Computed values

## orthorhombic CaCo₃O₅ (calcium cobalt oxide) [#63]
DFT-r2SCAN results
net magnetization: 0.00 μB per atom

## tetragonal Na₂SrAs₂ (sodium strontium arsenide) [#139]
DFT-r2SCAN results
net magnetization: 0.00 μB per atom

## rhombohedral Th₃Bi₂O₇Se₂ [#166]
r2SCAN+rVV10 results
net magnetization: 0.00 μB per atom

## cubic Y-Pt compound YPt [#221]
DFT-PBE results
net magnetization: 0.00 μB per atom

## MgS2O6 [P21/c]
DFT-r2SCAN results
net magnetization: 0.00 μB per atom

## orthorhombic V₂Sb (vanadium antimonide) [#59]
DFT-r2SCAN results
net magnetization: 0.00 μB per atom

## rhombohedral Na₂Mn₃Cl₈ (sodium manganese chloride) [#166]
DFT-HSE06 results
net magnetization: 0.38 μB per atom

## triclinic Cd₃Ga₁₂V₂O₂₄ (cadmium gallium vanadium oxide) [#1]
r2SCAN+U results
remark: the magnetic order is undecided
net magnetization: 0.00 μB per atom

## cubic CrAsTe [#198]
DFT-PBE results
net magnetization: 1.00 μB per atom

## Na2Pd4As2Cl [R-3m]
DFT-r2SCAN results
net magnetization: 0.00 μB per atom

## hexagonal RbYSe₂ (rubidium yttrium selenide) [#194]
DFT-r2SCAN results
net magnetization: 0.00 μB per atom

## TiOSe [R-3m]
r2SCAN+rVV10 results
net magnetization: 0.00 μB per atom

## Ni3As5Te [Pmn21]
DFT-r2SCAN results
net magnetization: 0.00 μB per atom

## orthorhombic Na₂CdO₂ (sodium cadmium oxide) [#33]
DFT-r2SCAN results
net magnetization: 0.00 μB per atom

## tetragonal RbOH [#99]
DFT-r2SCAN results
net magnetization: 0.00 μB per atom

## tetragonal MnRb₂ClF₄ [#123]
r2SCAN+U results
net magnetization: 0.00 μB per atom